Computed values

formula	space group	case	theory	remark	principal titanium-47 hyperfine parameter closest to zero [MHz]	intermediate-magnitude principal value of the ⁴⁷Ti hyperfine tensor [MHz]	principal titanium-47 hyperfine parameter of greatest magnitude [MHz]	a_iso^core(⁴⁷Ti) [MHz]
zinc-blende GaAs	F-43m	interstitial Ti, charge +2, spin 1, about C3v symmetry, nucleus: Ti with 4 Ga at 2.66 to 2.71 Å and 6 As at 2.79 to 2.87 Å, part of the defect and with the most spin	DFT-HSE06	transition-metal guests' couplings missed their lab check; much of the isotropic part may be the PAW potential's error; the orbital term is left out, and may be large	22.2	22.2	33.6	43.7
MgO	#225	V_Mg-Ti_Mg pair, charge -2, spin 1, about C2v symmetry, nucleus: Ti with 6 O at 2.09 to 2.21 Å, part of the defect and with the most spin	DFT-HSE06	transition-metal guests' couplings missed their lab check; much of the isotropic part may be the PAW potential's error; the orbital term is left out, and may be large	24.2	46.9	47.0	50.5
4H-SiC	#186	N_i-Ti_Si pair, 4H polytype, charge +2, spin 1/2, on the quasi-cubic site of Si, about Cs symmetry, nucleus: Ti with 5 C at 1.96 to 2.79 Å, 1 N at 2.15 Å and 2 Si at 2.64 Å, part of the defect, 2.15 Å from the atom with the most spin	DFT-HSE06	transition-metal guests' couplings missed their lab check	1.01	1.14	2.51	-0.17